Computed values

LaHF$_2$ (Fm$\bar{3}$m), no spin / GGA-PBE / volume per atom: 12.5 Å^3/atom
ThCuKS$_3$ (Cmcm) / r²SCAN / ρ: 4.75 g/cc / decomposition energy (negative if stable): -28 meV/atom / cohesive energy: 4.94 eV atom⁻¹
Hf$_7$Ge$_3$O$_{20}$ (C2/c) / r²SCAN / ρ: 9.25 g/cc / decomposition energy (negative if stable): 18 meV/atom / cohesive energy: 6.97 eV atom⁻¹
Zr$_2$La$_2$As$_2$O$_3$ (I4/mmm) / r²SCAN / ρ: 6.24 g/cc / decomposition energy (negative if stable): 115 meV/atom / cohesive energy: 6.34 eV atom⁻¹ / density of states at the Fermi level: 0.27 per eV per atom
TiFeCo$_2$S$_4$ (Cm) / r²SCAN / magnetic moment per atom: 0.00 Bohr magnetons per atom
Bi$_2$Ca$_4$O (I4/mmm) / HSE06 / calculated lowest direct bandgap: 1.77 eV / ρ: 5.30 g/cc / decomposition energy (negative if stable): -62 meV/atom
PdLi$_3$Si (P2$_1$3) / r²SCAN+rVV10 / ρ: 3.65 g/cc / cohesive energy: 3.31 eV atom⁻¹ / density of states at the Fermi level: 0.186 per eV per atom
OsLi$_3$O$_4$ (Fdd2) / a study of an altermagnet's splitting in HSE06 (with r²SCAN's k-mesh correction) / average altermagnetic splitting ⟨ΔE⟩ from HSE06: 0.113 eV